{"formula": "TiMo3S5Te3", "sg": "P3m1", "xc": "r²SCAN+D3(BJ)", "remark": "without LO-TO splitting", "highest zone-center phonon frequency [cm⁻¹]": 441}
{"formula": "Cs2MoOF5", "sg": "I4mm", "case": "-3.6% biaxial strain in the (001) plane, other dimensions held", "xc": "DFT-PBEsol", "remark": "without LO-TO splitting", "highest zone-center phonon frequency [cm⁻¹]": 936}
{"formula": "PdCs2H4", "sg": "P4_2/mnm, no. 136", "case": "+1.2% uniaxial strain along [001]", "xc": "DFT (r2SCAN)", "remark": "without LO-TO splitting", "highest zone-center phonon frequency [cm⁻¹]": 1866}
{"formula": "LaIrSiP", "sg": "P4/nmm", "xc": "hybrid DFT (HSE06)", "remark": "without LO-TO splitting", "highest zone-center phonon frequency [cm⁻¹]": 531}
{"formula": "Si2STeSe2", "sg": "Cm, no. 8", "xc": "rVV10", "remark": "without LO-TO splitting", "highest zone-center phonon frequency [cm⁻¹]": 507}
{"formula": "cinnabar-type mercury oxide", "case": "+2.4% uniaxial strain along [0001], other dimensions held", "xc": "r²SCAN+D3(BJ)", "remark": "without LO-TO splitting", "highest zone-center phonon frequency [cm⁻¹]": 602}
{"formula": "Sn4Ni3", "sg": "C2/m, no. 12", "case": "at 20 GPa", "xc": "hybrid DFT (HSE06)", "remark": "without LO-TO splitting", "highest zone-center phonon frequency [cm⁻¹]": 310}
{"formula": "spinel magnesium indate", "xc": "DFT-PBEsol", "remark": "without LO-TO splitting", "highest zone-center phonon frequency [cm⁻¹]": 578}
{"formula": "PbGe7", "sg": "R3", "xc": "PET-OMat-S (machine-learned potential)", "remark": "without LO-TO splitting", "highest zone-center phonon frequency [cm⁻¹]": 241}
{"formula": "MgBeGe2As4", "sg": "I-4", "xc": "PET-OMAD-S (machine-learned potential)", "remark": "without LO-TO splitting", "highest zone-center phonon frequency [cm⁻¹]": 486}
{"formula": "NiAg3", "sg": "P4/mmm", "xc": "DFT-PBEsol", "remark": "without LO-TO splitting", "highest zone-center phonon frequency [cm⁻¹]": 223}
{"formula": "Cu4As", "sg": "I4/m, no. 87", "case": "+2.4% uniaxial strain along [110]", "xc": "DFT (r2SCAN)", "remark": "without LO-TO splitting", "highest zone-center phonon frequency [cm⁻¹]": 205}
{"formula": "La2MgGeO6", "sg": "C2/m, no. 12", "xc": "DFT-PBEsol", "remark": "without LO-TO splitting", "highest zone-center phonon frequency [cm⁻¹]": 705}
{"formula": "ZnSr2O3", "sg": "Immm, no. 71", "xc": "DFT-PBEsol", "remark": "without LO-TO splitting", "highest zone-center phonon frequency [cm⁻¹]": 527}
{"formula": "L12 Ni3Mn", "sg": "Pm-3m, no. 221", "case": "+1.6% biaxial strain in the (001) plane, other dimensions held", "xc": "DFT (r2SCAN)", "remark": "without LO-TO splitting", "highest zone-center phonon frequency [cm⁻¹]": 283}
{"formula": "InLaF6", "sg": "Fm-3m, no. 225", "case": "-1% biaxial strain in the (001) plane", "xc": "DFT-PBEsol", "remark": "without LO-TO splitting", "highest zone-center phonon frequency [cm⁻¹]": 600}